DFT results

Task: estimate the r2SCAN-D4//PBE0-D3(BJ) result for the gas-phase reaction GeH3(NEt2) → GeH3(NHEt) + C2H4 (remark: not checked against measurements).
Answer: reaction enthalpy at 298 K 76.5 kJ/mol

Q: What does CCSD(T)//PBE0-D3(BJ) give for the gas-phase reaction PH2(OSiMe3) → PH + SiMe3(OH) (remark: not checked against measurements)?
A: The reaction enthalpy at 298 K is 209.2 kJ/mol.